DFT results

| crystal | space group | method | direct absorption edge (α = 1 μm⁻¹) [eV] | calculated absorption onset relative to the band gap [eV] | direct absorption edge (α = 10 μm⁻¹) [eV] | coefficient of direct absorption for 589 nm light [per μm] | ideal solar cell efficiency η (thickness L = 0.5 μm, direct absorption) [%] |
|---|---|---|---|---|---|---|---|
| BaF8La2 | C2/m, #12 | r2SCAN shifted to the HSE06 gap | 8.65 | 0.30 | 9.02 | 0.00 | 0.0 |